formula  case  theory  remark  log10 of the rate of passing over the activation barrier in s⁻¹ per available site, gas reactant at 1 Torr, 25 °C  log10 of the rate of passing over the activation barrier in s⁻¹ per available site, gas reactant at 1 Torr, 250 °C  log10 of the rate of passing over the activation barrier in s⁻¹ per available site, gas reactant at 1 Torr, 600 °C
α-cristobalite SiO2(101) with 4.9 F atoms per nm²  etch step (*O)SiF3 + Cl(g) → *O• + SiClF3(g) (Cl• breaking the last Si-O back bond, from the Si side; once the site has reacted with 2 HF), 1.63 nm² slab cell  transition-state theory on HSE06-D3(BJ)//r²SCAN+rVV10 with a ωB97M-V cluster correction  r2SCAN+rVV10 missed its lab check on barriers; semilocal DFT tends to lower or remove radicals' barriers; without the halogen atom's spin-orbit coupling  -22.5  -11.1  -4.9